compound, space group, method, shear modulus G [GPa], E [GPa]
Ta2NbCo3Si3, Pnma, r2SCAN meta-GGA, 147, 369
SrSbF7, P-1, r2SCAN meta-GGA, 14, 37
NiTh(BO3)2, R-3, r2SCAN+U, 51, 138
CaSnS2, R-3m, r2SCAN+rVV10, 35, 89
CaCo2O4, I4_1/a, r2SCAN+U, 51, 135
LuF3, Pnma, r2SCAN meta-GGA, 45, 113
Sc2Mn3Al9, Cmcm, r2SCAN meta-GGA, 60, 149
Ba7LaMnNb15O48, P1, r2SCAN meta-GGA, 51, 132
Ca7Ge9O24, P1, r2SCAN meta-GGA, 60, 155
BaTa12S8, C2, r2SCAN meta-GGA, 41, 103
CaTi7N8, Fm-3m, r2SCAN meta-GGA, 186, 454
InAs3O9, R-3m, r2SCAN+rVV10, 78, 200
Pb4Rh6O19, I23, r2SCAN meta-GGA, 38, 95
Nb2Mo2O11, P2_12_12, r2SCAN meta-GGA, 55, 145
Ag6Mo2O9, R-3m, r2SCAN meta-GGA, 9, 27
Al5Si4C4N5, Cmc2_1, r2SCAN+rVV10, 159, 384
Mg8AlV15O32, R-3m, r2SCAN+U, 72, 191
CoNi2, R-3m, r2SCAN meta-GGA, 95, 249
Rb2KVSe3S, Pnma, r2SCAN+rVV10, 7, 19
Nb4CoGa, P4/mcc, r2SCAN meta-GGA, 97, 249
CsLiNi12Ta2O18, C2/m, r2SCAN+U, 29, 79
K11La13N2S23, Pm, r2SCAN meta-GGA, 26, 66
Cd2In2Se5, Pm, r2SCAN+rVV10, 14, 38
NaInSe, Cmcm, r2SCAN meta-GGA, 15, 38
Ta3ZnSi5, C2, DFT-LDA, 135, 329
TlW3Te3, P6_3/m, r2SCAN+rVV10, 26, 66
Ba2La2Bi3, R-3m, r2SCAN+rVV10, 12, 30
YScN2, R-3m, r2SCAN meta-GGA, 140, 336
RbReO4, Pbcn, r2SCAN+rVV10, 8, 21
ScTi2TaN4, I4/mmm, r2SCAN meta-GGA, 189, 466
SbB7O12, P1, r2SCAN meta-GGA, 24, 57
CdIn2Zr2S8, Imm2, r2SCAN+rVV10, 22, 59